{"formula": "ordered ZrSe1.5Te0.5", "sg": "Cc", "xc": "rev-vdW-DF2", "length of lattice vector a [angstrom]": 13.79, "unit cell dimension b [angstrom]": 7.624, "unit-cell edge length c [angstrom]": 6.603, "density [g/cm³]": 5.514, "mean distance to the closest neighbouring atom [angstrom]": 2.715, "interaxial angle β in the conventional cell [degrees]": 108.4}